Computed values

* La substituting for Hf at the 180° domain wall on (100) in ferroelectric orthorhombic (Pca2_1) Hf0.5Zr0.5O2, with the tetragonal pattern reversed and the polar layers in register, cations ordered in planes that alternate along c, charge -1, defect at (0, 0, 0) of the non-polar parent's cell, one defect per 51 Å² of wall: r2SCAN on r2SCAN+rVV10 geometries (remark: not checked against measurements; uncorrected for its images' field, which can attract the wall) magnitude of the energy change of the defect from one domain to the other 0.002 eV
* InGaZnO4 in a low-density amorphous state at 5.53 g/cm³, O atom (bonded to 3 In; 2.77 Å from the defect) at an O vacancy holding one H (charge +1; as H on metal; the missing O was bonded to 3 In and 1 Ga; nearest metals Ga at 1.9 Å, In at 2.5 Å, In at 2.5 Å, In at 2.6 Å and Ga at 3.3 Å): LAK on r2SCAN geometries (remark: such values missed their lab check; a learned potential made the glass) ¹⁷O NMR quadrupolar coupling parameter C_Q 3.37 MHz
* amorphous Si2N2O with surface coverages of 1.7 nm⁻² for NH2, 3.4 nm⁻² for OH and 3.4 nm⁻² for NH, reaction N-H* + GeH4 → N-GeH3* + H2, 10 Pa gas pressure, 1.18 nm² cell: transition-state theory on ωB97M-V//r2SCAN+rVV10 (remark: r2SCAN+rVV10 missed its lab check on sticking probabilities; its edge-sharing tetrahedra may be unusually reactive; one patch of a glass that a learned potential made; the slab has a lower form; with estimated vibrations) log10(r_net / s⁻¹) per site at 150 °C, competing reactions neglected -19.0, log10(r_net / s⁻¹) per site at 250 °C, competing reactions neglected -15.2, log10(r_net / s⁻¹) per site at 350 °C, competing reactions neglected -12.7, log10(r_net / s⁻¹) per site at 450 °C, competing reactions neglected -10.8
* amorphous oxide with a metal composition of In:Ga:Zn = 2:1:2, O atom (bonded to 2 In, 1 Ga and 1 Zn; 2.53 Å from the defect) at an O vacancy (charge 0; the missing O was bonded to 2 In, 1 Ga and 1 Zn; nearest metals Zn at 1.5 Å, In at 1.9 Å, Ga at 2.5 Å, In at 2.6 Å and Zn at 3.1 Å): LAK on r2SCAN geometries (remark: such values missed their lab check; a learned potential made the glass; the sign means little, as η is near 1) ¹⁷O NMR quadrupolar coupling parameter C_Q 3.22 MHz
* 1T-hafnium(IV) sulfide, Sn_S center: DD-RSH-CAM (remark: a charge may not be stable) acceptor ionization energy (0/−1) 1.87 eV, (0/−1) level's depth below the conduction band minimum 0.17 eV, (−1/−2) level relative to the valence band maximum 1.98 eV, (−1/−2) level's depth below the conduction band minimum 0.06 eV
* monoclinic hafnium(IV) oxide, Li_i-N_O pair, global-minimum configuration found for each charge state: r2SCAN (remark: not checked against measurements) lowest principal value of the force dipole tensor at defect charge q = 0 (positive when it dilates the crystal) -0.2 eV, second-largest principal component of the elastic dipole tensor for charge state 0 (positive if the defect expands the lattice) 3.5 eV, largest principal value of the elastic dipole tensor in charge state 0 (positive for lattice expansion) 10.7 eV
* oxygen vacancy in amorphous In–Ga–Zn–O (In:Ga:Zn = 3:1:2), number of atoms: 168, sample index: 3: HSE06 + transition-state theory with r2SCAN prefactors (remark: a learned potential made the glass; not checked against measurements; corrected for the glass's own relaxation) defect diffusivity at 100 °C in charge state +2, as log10(D in cm²/s) -20.4, defect diffusivity at 200 °C in charge state +2, as log10(D in cm²/s) -16.3, defect diffusivity at 300 °C in charge state +2, as log10(D in cm²/s) -13.7, defect diffusivity at 400 °C in charge state +2, as log10(D in cm²/s) -11.8
* hydroxylated monoclinic ZrO2 (-111) surface with a bridging OH density of 4.5 nm⁻², reaction O-H* + Ru(tmm)(CO)3 → O-Ru(CO)3(tmm·H)* (Ru(tmm)(CO)3 = tricarbonyl(trimethylenemethane)ruthenium) at a full inhibitor layer of aniline (bound by aniline + OH* → C6H6N* + H2O; 2.3 per nm²), 1.33 nm² surface unit cell: r2SCAN+rVV10 (remark: not checked against measurements; from a constrained structure, not a true saddle; the true top may be higher) E_TS relative to the separated reactants 0.93 eV, activation barrier from the adsorbed state 1.80 eV, ΔE_TS = E_TS(with inhibitor) − E_TS(without inhibitor), best site on each surface 0.70 eV
* elementary step CHC* → C2* + H* at the Al/Co-terminated (110) surface of CoAl: optB88-vdW//rev-vdW-DF2 (remark: not checked against measurements; the program warned about an electronic state) reaction energy relative to isolated adsorbed species, without coadsorbate interactions 0.27 eV
* zinc-blende GaP (F-43m), Ru on Ga's site, net spin 1 μB at charge 0 and 2 μB at charge -1: HSE06 (remark: the spin is unsure; such energies were too low in their lab check) E_em^vert (e⁻ capture, initial q = 0) 0.69 eV, optical ionization energy (vertical) for electron detrapping from charge -1 1.08 eV, E_em for hole capture at q = -1 (vertical, if radiative) 1.18 eV, vertical photoionisation energy for hole release from charge state 0 1.57 eV
* CsCl-type osmium monosilicide, (001)-oriented single crystal, current direction [100], completely diffuse boundary scattering at the surfaces: r2SCAN + a Boltzmann size-effect model (remark: not checked against measurements; its bulk resistivity comes from a calculation that missed its lab check) line resistivity at 295 K (5 nm CD, aspect ratio 1) 24.4 uOhm cm, line resistivity at 295 K (10 nm CD, aspect ratio 1) 14.6 uOhm cm, line resistivity at 295 K (20 nm CD, aspect ratio 1) 9.55 uOhm cm
* gas-phase bond fission of B2(OH)4 yielding HOB(OH)B(O)OH + H, parent molecule: tetrahydroxydiboron: ωB97M-V//ωB97X-D3(BJ) (remark: not checked against measurements) bond strength (BDE, 0 K) 4.53 eV
* clean Ru(0001), O atom (bonded to C, and to Ru of the surface; one of 3 alike) of intact adsorbed tricarbonyl(1,3-cyclohexadiene)ruthenium, surface coverage 0.99 nm⁻²: PBEsol ΔSCF on r2SCAN+rVV10 geometries (remark: its lab check passed, but had no case like this; at best metastable, as a reacted form is lower) O 1s binding energy (referenced to the Fermi level, calibrated to one measured line) 531.03 eV
* amorphous indium gallium oxide with an atomic In:Ga ratio of 1:1, O atom (bonded to 3 In and 1 Ga; 3.26 Å from the defect) at an O vacancy holding one H (charge -1; as H on metal; the missing O was bonded to 1 In and 2 Ga; nearest metals Ga at 1.9 Å, Ga at 2.1 Å, In at 2.2 Å, In at 3.5 Å and Ga at 3.7 Å): HSE06 on r2SCAN geometries (remark: such values missed their lab check; a learned potential made the glass; metals trap two of the electrons, and in HSE06 such forms are almost never as stable as charge +1) ¹⁷O NMR quadrupolar coupling parameter C_Q -1.95 MHz
* OH-terminated α-cristobalite SiO2(101) bearing 4.9 single Si–OH groups per square nanometer, adsorbed product of the step Mg-O-H* + Hf(NMe2)4 → Mg-O-Hf(NMe2)3* + HNMe2 (earlier: MgCp2 binds at O-H and loses Cp as CpH, then H2O replaces the grafted group's Cp with OH, releasing CpH), surface coverage 0.61 nm⁻²: r2SCAN on r2SCAN+rVV10 geometries (remark: the product may have lower forms) change in vacuum level on adsorption (after minus before) -0.81 eV
* Ca-alloyed SrTiO3 perovskite with 4 Ca on the Sr sublattice per 8 formula units, one quasi-random cell, (001) film at -2% biaxial strain, space group P42mc: LDA (remark: not checked against measurements; for one orientation of the dopants) in-plane stress (σ_xx + σ_yy)/2 (tensile positive) -4.5 GPa